Computed values

According to r2SCAN ΔSCF, amorphous InGaZnO4 (defect-free, quenched sample 3) (remark: such values missed their lab check; a learned potential made the glass) has a shift of the mean ΔBE (O 1s − In 3d) from its value in crystalline In$_2$O$_3$ of 0.13 eV, an offset of the mean oxygen 1s minus gallium 2p binding-energy difference from the crystalline beta-Ga$_2$O$_3$ value of -0.26 eV and a shift of the mean ΔBE (O 1s − Zn 2p) from its value in crystalline ZnO of -0.33 eV.